compound, space group, functional, volume per atom [A^3/atom]
MgCo3Al2 intermetallic, P4/mmm, DFT (r2SCAN), 12.0